Crystal	Symmetry	Method	Result
monoclinic PdPtGe$_2$	P2$_1$/m, #11	DFT-r2SCAN	number of electrons in occupied 4d states per Pd atom 9.2; occupied Pd 4d band center relative to the Fermi level -3.98 eV; number of electrons in occupied 5d states per Pt atom 8.9; occupied Pt 5d band center relative to the Fermi level -4.35 eV; number of electrons in occupied 4s states per Ge atom 1.5; occupied Ge 4s band center relative to the Fermi level -9.17 eV
monoclinic TlAgO(SeO$_4$)	C2/c, #15	DFT-HSE06	calculated band-gap energy 2.0 eV
monoclinic CaMg$_3$Ga$_2$	C2/m, #12	DFT-r2SCAN	ratio of absorption cross-section to particle volume for a small sphere suspended in water at wavelengths of 400 to 700 nm 13 μm²/μm³; ratio of absorption cross-section to particle volume for a small sphere suspended in water at wavelengths of 700 to 1350 nm 4.5 μm²/μm³
cubic WNi$_4$Ru	F$\bar{4}$3m, #216	DFT-r2SCAN	ratio of absorption cross-section to particle volume for a small sphere suspended in water at wavelengths of 400 to 700 nm 8.9 μm²/μm³; ratio of absorption cross-section to particle volume for a small sphere suspended in water at wavelengths of 700 to 1350 nm 2.6 μm²/μm³
monoclinic C$_8$H$_{12}$Cl$_6$N$_4$O$_2$Re	P2$_1$/c, #14	r²SCAN+rVV10	calculated band-gap energy 1.3 eV
orthorhombic BaSr$_2$Ag$_4$	Immm, #71	DFT-r2SCAN	elastic stiffness constant C$_{44}$ 18.1 GPa; elastic stiffness constant C$_{55}$ 15.0 GPa; elastic stiffness constant C$_{66}$ 19.2 GPa
triclinic C$_{15}$H$_{13}$N$_3$O$_2$	P$\bar{1}$, #2	r²SCAN + SOC	valence-band spin splitting Δ$_v$ 0.00 meV; VB spin-splitting coefficient α 0.00 eV Å; spin-splitting energy ΔE (CB) 0.00 meV; CB spin-splitting coefficient α 0.00 eV Å
Hf5NbZn4	P4/mmm	DFT-r2SCAN	reflectivity for light of wavelength 450 nm 53 %; reflectivity for light of wavelength 550 nm 54 %; reflectivity for light of wavelength 633 nm 55 %; reflectivity for light of wavelength 650 nm 54 %
tetragonal Sc$_3$Mg$_2$Ru	P4/mmm, #123	DFT-r2SCAN	NN Sc–Ru separation 2.75 angstrom; NN Sc–Mg separation 3.18 angstrom
rhombohedral ZnNi$_2$WO$_6$	R3, #146	r²SCAN+U	B/G 2.36; compressional wave velocity 5.17 km/s; shear-wave speed c$_s$ 2.69 km/s; Debye velocity 3.01 km/s; Debye temperature (Θ$_D$) 408 K; minimum lattice thermal conductivity 1.2 W/m-K
orthorhombic VW$_5$Mo$_6$	Immm, #71	DFT-r2SCAN	mean V Bader volume 10.6 Å^3; mean W Bader volume 16.6 Å^3; mean Mo Bader volume 15.5 Å^3
trigonal AcGaAlH	P3m1, #156	r²SCAN + SOC	valence-band spin splitting Δ$_v$ 1 meV; VB spin-splitting coefficient α 0.14 eV Å; spin-splitting energy ΔE (CB) 50 meV